Simulation summary

r2SCAN+U run on trigonal LaCeCuO₄ (P3m1) finished: shear modulus μ = 31 GPa, Young's modulus = 87 GPa
r2SCAN run on tetragonal Cu₂SCl (I-42d) finished: shear modulus μ = 10 GPa, Young's modulus = 29 GPa
r2SCAN run on rhombohedral AgBe₃AlO₅ (R3m) finished: shear modulus μ = 91 GPa, Young's modulus = 238 GPa
r2SCAN run on monoclinic Pb₄Lu₂O₇ (P2₁) finished: shear modulus μ = 20 GPa, Young's modulus = 48 GPa
r2SCAN run on monoclinic YRh₃O₆ (C2/m) finished: shear modulus μ = 70 GPa, Young's modulus = 182 GPa
r2SCAN+U run on rhombohedral Cu₆SnTa₆SiO₂₂ (R-3) finished: shear modulus μ = 59 GPa, Young's modulus = 162 GPa
r2SCAN run on orthorhombic La₂Rh₃Ga₉ (Cmcm) finished: shear modulus μ = 63 GPa, Young's modulus = 160 GPa
r2SCAN run on P-gold(I) bromide finished: shear modulus μ = 5 GPa, Young's modulus = 14 GPa
r2SCAN+U run on orthorhombic ordered W₀.₅Mo₀.₅O₂ (Cmmm) finished: shear modulus μ = 100 GPa, Young's modulus = 261 GPa
r2SCAN run on hexagonal Mg₃BiN (P6₃/mmc) finished: shear modulus μ = 48 GPa, Young's modulus = 118 GPa
r2SCAN run on orthorhombic gallium monoxide (GaO) (Pnnm) finished: shear modulus μ = 36 GPa, Young's modulus = 74 GPa
r2SCAN run on monoclinic Sn₄O₇ (P2₁/c) finished: shear modulus μ = 52 GPa, Young's modulus = 123 GPa
r2SCAN run on tetragonal NaCaGaNF (P4/nmm) finished: shear modulus μ = 47 GPa, Young's modulus = 115 GPa
r2SCAN run on orthorhombic LiTlPbO₄ (Imma) finished: shear modulus μ = 39 GPa, Young's modulus = 101 GPa
r2SCAN run on tetragonal Er₂BiThO₄ (P4/mmm) finished: shear modulus μ = 45 GPa, Young's modulus = 118 GPa
r2SCAN run on V6O7 (R-3) finished: shear modulus μ = 95 GPa, Young's modulus = 242 GPa
r2SCAN run on tetragonal Hf₂TiGeO₈ (I-4) finished: shear modulus μ = 62 GPa, Young's modulus = 170 GPa
r2SCAN run on orthorhombic Cd₂ZnI₆ (Ccce) finished: shear modulus μ = 5 GPa, Young's modulus = 13 GPa
r2SCAN run on tetragonal Ca₄AcIr (I4/m) finished: shear modulus μ = 14 GPa, Young's modulus = 34 GPa
r2SCAN run on HfIr3B4 (P63/m) finished: shear modulus μ = 112 GPa, Young's modulus = 295 GPa
r2SCAN run on tetragonal NaCaN₄ (I4₁/amd) finished: shear modulus μ = 24 GPa, Young's modulus = 63 GPa
r2SCAN run on triclinic BaTiO(BO₃)F (P1) finished: shear modulus μ = 32 GPa, Young's modulus = 83 GPa
r2SCAN run on orthorhombic Zn₂GaSbSe₂ (Imm2) finished: shear modulus μ = 31 GPa, Young's modulus = 78 GPa
r2SCAN run on tetragonal Ca₂LaInTe₄ (I4/mmm) finished: shear modulus μ = 21 GPa, Young's modulus = 53 GPa
r2SCAN+U run on orthorhombic MnRh₂O₄ (Pnma) finished: shear modulus μ = 69 GPa, Young's modulus = 186 GPa
r2SCAN run on orthorhombic MgZnGe₂As₄ (P222₁) finished: shear modulus μ = 35 GPa, Young's modulus = 89 GPa
r2SCAN run on cubic RbTcN₂ (Fd-3m) finished: shear modulus μ = 20 GPa, Young's modulus = 57 GPa
r2SCAN+U run on monoclinic NbVO₃F (Cc) finished: shear modulus μ = 62 GPa, Young's modulus = 164 GPa
r2SCAN run on Ga2Si2O7 (C2/c) finished: shear modulus μ = 72 GPa, Young's modulus = 182 GPa
r2SCAN run on 3C-silver finished: shear modulus μ = 29 GPa, Young's modulus = 80 GPa [experiment: shear modulus 28 GPa (single crystal), Young's modulus 76 GPa (fcc, annealed)]
r2SCAN run on Re6RuC (P-6m2) finished: shear modulus μ = 213 GPa, Young's modulus = 542 GPa
r2SCAN+D4 run on PtTe2 (P-3m1) finished: shear modulus μ = 34 GPa, Young's modulus = 84 GPa